Q: What does PBE give for antifluorite Rb2Se (Fm-3m) (-1.2% biaxial strain in the (001) plane)?
A: The computed minimum direct band gap is 2.121 eV.

Q: What does HSE06@PBE give for NaCaAs (P4/nmm)?
A: The computed minimum direct band gap is 1.867 eV.

Q: What does r2SCANh give for ScInN2 (P-4m2) (-1.2% uniaxial strain along [001])?
A: The computed minimum direct band gap is 3.035 eV.

Q: What does HSE06@PBE give for BAlN2 (Pmc21)?
A: The computed minimum direct band gap is 6.095 eV.